DFT results

With r2SCAN+rVV10, we obtain for SrLaTe2 [R-3m, rhombohedral] a reflectance at 450 nm of 20 %, a reflectance at 550 nm of 12 %, a reflectance at 633 nm of 12 % and a reflectance at 650 nm of 12 %.

Calculations on MoNiPt [Imm2, orthorhombic] with r²SCAN yield a minimum molybdenum–platinum bond distance d_min of 2.62 angstrom and a minimum molybdenum–nickel bond distance d_min of 2.64 angstrom.

Calculations on 121Sb Mössbauer spectroscopy of ScSbO3 [C2/c, monoclinic] with r²SCAN yield a Sb Mössbauer isomer shift with respect to InSb of -4.63 mm/s, an eQV_zz(Sb) of 16.25 mm/s, a Vzz(Sb) of -37.1 ×10²¹ V/m² and an asymmetry parameter of the electric field gradient at Sb of 0.36.

With r2SCAN+U, we obtain for BaCr2(P2O7)2 [P-1] a net spin moment of 0.00 μB/atom.